HfNb2C3 (space group P-3m1, No. 164) by DFT (PBEsol) => bulk resistivity at room temperature 21.7 uOhm cm